First-principles data

At the transition-state theory on HSE06-D3(BJ)//r²SCAN+rVV10 level, the reaction H2(g) + F* → H* + HF(g) (exchange with a surface group; the two bonds swap partners) at a surface Si atom on F-passivated Si(111) (lateral cell area of 1.15 nm²) (remark: not checked against measurements) shows a log10(rate/s⁻¹) per free site from the gas at 1 Torr, 400 °C of -11.9, a log10(rate/s⁻¹) per free site from the gas at 1 Torr, 600 °C of -8.1, a log10(rate/s⁻¹) per free site from the gas at 1 Torr, 800 °C of -5.8 and a log10(rate/s⁻¹) per free site from the gas at 1 Torr, 1000 °C of -4.2. At the transition-state theory on r²SCAN+rVV10 level, the etch step (*O)3SiF + HF(g) → (*O)2SiF2 + *OH (HF breaking the Si-O back bond, with a neighbouring group of the surface as the proton's relay) on amorphous SiO2 surface bearing 1.4 free OH groups per square nanometer (at the Si atom initially bonded to one F (1.58 Å) and three O (1.63, 1.63, 1.65 Å), 1.63 Å bond cleaved, 1.45 nm² surface cell) (remark: this method missed its lab check on barriers; one patch of a glass that a learned potential made; one site of one small amorphous model; other bonds change too; the surface is metastable, as it has a lower form) shows a log10(r/s⁻¹) for barrier crossing per vacant site from the gas at 1 Torr and 25 °C of -14.6, a log10(r/s⁻¹) for barrier crossing per vacant site from the gas at 1 Torr and 250 °C of -6.9, a log10(r/s⁻¹) for barrier crossing per vacant site from the gas at 1 Torr and 600 °C of -2.8, a log10 k (k in s⁻¹, reaction from the adsorbed state, 25 °C) of -12.5, a log10 k (k in s⁻¹, reaction from the adsorbed state, 250 °C) of -1.8 and a log10 k (k in s⁻¹, reaction from the adsorbed state, 600 °C) of 3.9. According to transition-state theory on RPBE//r²SCAN+rVV10, the ligand transfer F* + B(CH3)3 → CH3* + BF(CH3)2, which hands CH3 to a top Hf atom (originally bonded to 6 F) on (100)-oriented HfF4 surface (A = 1.52 nm² per surface cell) (remark: r2SCAN+rVV10 missed its lab check on barriers; the products lie above the transition state) has a log10(rate/s⁻¹) per free site, from the gas at 1 Torr and 150 °C of -17.4, a log10(rate/s⁻¹) per free site, from the gas at 1 Torr and 250 °C of -14.2 and a log10(rate/s⁻¹) per free site, from the gas at 1 Torr and 350 °C of -12.0. At the transition-state theory on RPBE//r²SCAN+rVV10 level, the reaction Si3H8(g) + H* → SiH3* + Si2H6(g) (exchange with a surface group; the molecule's Si atom gives one of its own H atoms to the leaving group, and takes the surface's) at a surface Si atom on Si(001)-2x1:H containing one Ge atom in the subsurface position right below the reaction site (lateral cell area of 2.36 nm²) (remark: not checked against measurements; a higher saddle may lie on the way; a lower path may exist) shows a log10(rate/s⁻¹) per free site from the gas at 1 Torr, 400 °C of -14.2, a log10(rate/s⁻¹) per free site from the gas at 1 Torr, 600 °C of -10.6, a log10(rate/s⁻¹) per free site from the gas at 1 Torr, 800 °C of -8.4 and a log10(rate/s⁻¹) per free site from the gas at 1 Torr, 1000 °C of -6.8. At the transition-state theory on HSE06-D3(BJ)//r²SCAN+rVV10 level, the reaction SiH3CH3(g) → SiH2CH3* + H* (dissociative adsorption) at the two atoms of one dimer (bare Ge and bare Ge) on otherwise Cl-covered Ge(001)-2×1 (2.56 nm² cell) (remark: r2SCAN+rVV10 missed its lab check on barriers) shows a log10(rate/s⁻¹) per free site from the gas at 1 Torr, 300 °C of 3.3, a log10(rate/s⁻¹) per free site from the gas at 1 Torr, 400 °C of 3.1, a log10(rate/s⁻¹) per free site from the gas at 1 Torr, 500 °C of 2.9, a log10 of the surface reaction rate constant in s⁻¹, starting from the adsorbed state, at 300 °C of 5.8, a log10 of the surface reaction rate constant in s⁻¹, starting from the adsorbed state, at 400 °C of 6.8 and a log10 of the surface reaction rate constant in s⁻¹, starting from the adsorbed state, at 500 °C of 7.6. At the transition-state theory on HSE06-D3(BJ)//r²SCAN+rVV10 level, the reaction Si-H* + HfCl4 → Si-HfCl3* + HCl (ligand exchange on a hydrogen-ended surface) on 4H-SiC(0001), with one H on each top Si atom (0.98 nm² cell) (remark: not checked against measurements; on the hexagonally stacked one of this polytype's two terraces) shows a log10(rate/s⁻¹) per free site from the gas at 1 Torr, 100 °C of -27.3, a log10(rate/s⁻¹) per free site from the gas at 1 Torr, 200 °C of -21.3, a log10(rate/s⁻¹) per free site from the gas at 1 Torr, 300 °C of -17.3, a log10(rate/s⁻¹) per free site from the gas at 1 Torr, 400 °C of -14.5, a log10 of the surface reaction rate constant in s⁻¹, starting from the adsorbed state, at 100 °C of -22.2 and a log10 of the surface reaction rate constant in s⁻¹, starting from the adsorbed state, at 200 °C of -14.9. At the transition-state theory on r²SCAN+rVV10 level, the etch step (*N)Si(OH)3 + H2O(g) → *NH + Si(OH)4(g) (H2O breaking the last Si-N back bond; once the site has reacted with 2 H2O) on amorphous Si3N4 with NH2 and NH surface densities of 4.3 and 4.3 nm⁻² (Si site, reactant r(Si-O) = 1.62, 1.64, 1.64 Å and r(Si-N) = 1.75 Å, rupture of the 1.75 Å bond, A_cell = 1.16 nm²) (remark: this method missed its lab check on barriers; its edge-sharing tetrahedra may be unusually reactive; one patch of a glass that a learned potential made; one site of one small amorphous model; the surface is metastable, as it has a lower form) shows a log10(r/s⁻¹) for barrier crossing per vacant site from the gas at 1 Torr and 25 °C of -15.7, a log10(r/s⁻¹) for barrier crossing per vacant site from the gas at 1 Torr and 250 °C of -8.1, a log10(r/s⁻¹) for barrier crossing per vacant site from the gas at 1 Torr and 600 °C of -3.9, a log10 k (k in s⁻¹, reaction from the adsorbed state, 25 °C) of -13.1, a log10 k (k in s⁻¹, reaction from the adsorbed state, 250 °C) of -2.4 and a log10 k (k in s⁻¹, reaction from the adsorbed state, 600 °C) of 3.4.